Calculated properties

rev-vdW-DF2 predicts that the band of the torsion of NH2 bonded to Mo (one mode per cell) at the reacting site after the step N-MoCl4* + NH3 → N-MoCl3(NH2)* + HCl (earlier: MoCl5 binds at N-H and loses Cl as HCl; one surface proton had also moved) on β-Si3N4(0001) surface terminated with 6.0 NH2 and 6.0 NH per nm² (1.5 nm² cell) (remark: such values missed their lab check in r2SCAN+rVV10; the product may have lower forms; less sure, as it couples to atoms that were held) has an ω_harm of 514 cm^-1.
DFT-PBEsol predicts that the band of the Si-H stretch of SiH3 bonded to O (the lower in wavenumber of 2 such; one mode per cell) at the reacting site after the step O-H* + SiH3(NiPr2) → O-SiH3* + HNiPr2 on amorphous SiO2 with 4.1 OH per nm² (1.5 nm² cell) (remark: such values missed their lab check in r2SCAN+rVV10; one small patch, and a learned potential made the glass; the product may have lower forms) has an ω_harm of 2089 cm^-1.